Crystal & Case & Functional & Remark & Result \\
\hline
Sc adatom on suspended graphene with a V$_{4}$ vacancy (a C atom plus its three nearest neighbours) & at the global minimum of the potential energy surface & r2SCAN+rVV10 & - & distance from the sheet's mid-plane 0.02 Å; Bader charge of Sc 1.76 e; shortest Sc-C distance 2.05 Å \\
single K atom on freestanding 1T-ZrS$_{2}$ monolayer with two S vacancies at nearest sites on opposite faces & adatom at its binding site & r2SCAN+rVV10 & this method missed its lab check & distance from the sheet's mid-plane 3.47 Å \\
single Co atom on a freestanding h-BN sheet, one layer thick, with a divacancy & adatom at its binding site & r2SCAN+rVV10 & this method missed its lab check & distance from the sheet's mid-plane 0.53 Å \\
single Ta atom on freestanding 1T-SnS$_{2}$ monolayer with two S vacancies at nearest sites on opposite faces & adatom at its binding site & r2SCAN+rVV10 & this method missed its lab check & distance from the sheet's mid-plane 0.28 Å \\
Hf single atom + V_Se(top) + V_Se(bottom), same column, in free-standing 1H-MoSe$_{2}$ monolayer & saddle-point geometry for through-sheet diffusion & r2SCAN+rVV10 & - & distance from the sheet's mid-plane 0.80 Å; Bader charge of Hf 1.30 e; Hirshfeld moment of Hf 0.00 μB; net spin moment 0 μB; shortest Hf-Mo distance 2.58 Å; shortest Hf-Se distance 2.68 Å \\
one Nb atom on free-standing pristine monolayer 1H-MoTe2 & at its deepest site & r2SCAN+rVV10 & - & distance from the sheet's mid-plane 0.00 Å; Bader charge of Nb 1.11 e; Hirshfeld moment of Nb 0.02 μB; net spin moment 1 μB; shortest Nb-Mo distance 2.53 Å; shortest Nb-Te distance 2.67 Å \\
one Hf atom on free-standing pristine monolayer 1H-MoS2 & at the transition state for passing through & r2SCAN+rVV10 & - & distance from the sheet's mid-plane 0.12 Å; Bader charge of Hf 1.71 e; Hirshfeld moment of Hf 0.02 μB; net spin moment 0 μB; shortest Hf-S distance 2.37 Å; shortest Hf-Mo distance 2.55 Å \\
one Ir atom on suspended single-layer 1H-MoSe$_{2}$ with a vacancy cluster of one Mo plus its six nearest-neighbour Se atoms & adatom at its binding site & r2SCAN+rVV10 & this method missed its lab check & distance from the sheet's mid-plane 0.00 Å \\
free-standing defect-free H-phase MoS$_{2}$ monolayer with one Al adatom, at 6% biaxial tensile strain & adatom at its binding site & r2SCAN+rVV10 & this method missed its lab check & distance from the sheet's mid-plane 3.18 Å \\
K adatom on free-standing 1L 1H-MoSe$_{2}$ with one V_Mo point defect & saddle-point geometry for through-sheet diffusion & r2SCAN+rVV10 & - & distance from the sheet's mid-plane 1.81 Å; Bader charge of K 0.76 e; Hirshfeld moment of K 0.00 μB; net spin moment 1 μB; shortest K-Se distance 2.73 Å; deformation energy of the sheet 2.38 eV \\
isolated Sc atom on suspended single-layer h-BN with a V_B defect whose 3 nearest-neighbour atoms are replaced by O & adatom at its binding site & r2SCAN+rVV10 & this method missed its lab check & distance from the sheet's mid-plane 1.10 Å \\
single Mg atom on freestanding 1T-PtSe$_{2}$ monolayer with two Se vacancies at nearest sites on opposite faces & saddle-point geometry for through-sheet diffusion & r2SCAN+rVV10 & - & distance from the sheet's mid-plane 0.01 Å; Bader charge of Mg 1.64 e; Hirshfeld moment of Mg 0.00 μB; net spin moment 0 μB; shortest Mg-Se distance 2.44 Å; shortest Mg-Pt distance 2.51 Å \\
Cs (single atom) / free-standing pristine 1L 1H-MoTe$_{2}$ & at the global minimum of the potential energy surface & r2SCAN+rVV10 & - & distance from the sheet's mid-plane 4.86 Å; Bader charge of Cs 0.87 e; shortest Cs-Te distance 3.72 Å \\
one Cu atom on free-standing monolayer h-BN with a single B vacancy, at 6% biaxial tension & where it lands & r2SCAN+rVV10 & this method missed its lab check & distance from the sheet's mid-plane 0.47 Å \\
Na (single atom) / free-standing pristine 1L 1H-NbS$_{2}$ & adatom at its binding site & rev-vdW-DF2 & the same calculation in r2SCAN+rVV10 missed its lab check & distance from the sheet's mid-plane 3.54 Å \\
one In atom on free-standing graphene with a hexavacancy (one ring removed) & adatom at its binding site & r2SCAN+rVV10 & this method missed its lab check & distance from the sheet's mid-plane 0.00 Å \\